First-principles data

- UCoGe (space group Pnma), (010) face, 4.3 Å film: r²SCAN (remark: doubtful) WF 4.3 eV
- perovskite SrIrO3, (001) face, 8.3 Å film: r²SCAN DOS within ~0.2 eV of EF 0.558 states/eV per atom
- HfSnS2Te2 (space group P2/m), 2D sheet, 1 layer: LDA (remark: doubtful) WF 5.7 eV
- Zr4CuC2N (space group R-3m), C_N^{0} defect, 32-atom cell: r²SCAN mean outward NN displacement Δr around the defect -0.017 angstrom, displacement d_max of the most displaced host atom 0.040 angstrom
- CuTa2O6 (space group P-1), (001) face, 11.9 Å film: HSE (remark: not the ground state) computed bandgap 3.9 eV [measured: bulk CuTa2O6 (phase not stated): band gap = 2.4 eV (approximate)]
- InPS3Se (space group P1): HSE computed widest gap in the density of states around EF 3.210 eV, computed HOMO-LUMO energy gap ΔEHL 3.210 eV
- WMoSi3C5 (space group R3m), P_C defect (next to 1 Mo and 3 Si), 1 in 20: HSE (remark: doubtful: it includes the strain energy of another functional's geometry) ΔE_sub 0.2 eV
- PuBi (space group Fm-3m): HSEsol (remark: not the ground state) magnetization M 2.6 μB per atom
- Y10CdAg (space group I4/mmm): r²SCAN DOS within ~0.4 eV of EF 1.443 states/eV per atom, Hill shear modulus 20.27 GPa, Young's modulus E in the Hill approximation 52.34 GPa, alloy formation enthalpy from the P4/mmm parent compounds Y5Ag and Y5Cd 3.971 meV per atom, Poisson's ratio (Voigt–Reuss–Hill average) 0.291, polycrystalline longitudinal sound velocity 3.706 km s⁻¹
- BaGdO2 (space group R-3m), (11-20) face, 3.5 Å film: r²SCAN magnetization M 2.0 μB per atom
- Sc2In2Ga3N7 (space group Cm): GGA-PBEsol (remark: doubtful) mh* (harmonic average over directions) 0.688 m_0
- Cs2HfCl4Br2 (space group C2/m), (100) face, 19.1 Å film: HSE E_vac − E_CBM 1.9 eV
- Sc2InN3 (space group P4/mmm): rMS-RPBEl computed widest gap in the density of states around EF 0.497 eV, computed HOMO-LUMO energy gap ΔEHL 0.497 eV
- Hf4NiGe4 (space group C2/m), (110) face, 10.4 Å film: GGA-PBEsol computed bandgap 0.0 eV
- RuPtNi2Al2 (space group P4mm): r²SCAN-L computed bandgap 0.0 eV
- Pb5SnS6 (space group C2/m): r²SCAN a-axis lattice constant 7.287 angstrom, b 12.62 angstrom, c-axis lattice parameter 7.286 angstrom, density ρ 7.082 g cm⁻³, average nearest-neighbor distance 2.949 angstrom, angle between the a and c axes of the conventional cell 109.5 °
- h-LiMnBO3, V_O^{0} defect (site 3 of 3), 36-atom cell, from the pure elements: HSE (remark: not the ground state) energy of formation 6.3 eV
- K2RuBr6 (space group C2/m), neutral Br vacancy (2-fold site), 36-atom cell: r²SCAN+rVV10 total magnetic moment per cell 7 Bohr magnetons, max. atomic spin moment ms 1.362 Bohr magnetons
- TaZn2 (space group P63/mmc), Hg_Zn defect (6-fold site), 1 in 24: r²SCAN ΔE_sub 1.2 eV
- HfSe (space group I41md), Bi substituting for Hf, 1 in 18: r²SCAN ΔE_sub 4.2 eV
- alpha-Ga2O3, Hg_Ga defect, 1 in 16: vdW-DF-cx total magnetic moment per cell 0.999 Bohr magnetons, max. atomic spin moment ms 0.176 Bohr magnetons
- Pd3PtSi4 (space group Pm): LDA (remark: doubtful: it includes the strain energy of another functional's geometry) alloy formation enthalpy from the Pnma parent compounds PtSi and PdSi -5.892 meV per atom
- Ir3CoSi2 (space group Pmc21), (110) face, 10.4 Å film: r²SCAN computed bandgap 0.0 eV
- Ca4IrO6 (space group R-3c), Ga substituting for Ir, 1 in 4: r²SCAN+rVV10 total magnetic moment per cell 4 Bohr magnetons, max. atomic spin moment ms 0.709 Bohr magnetons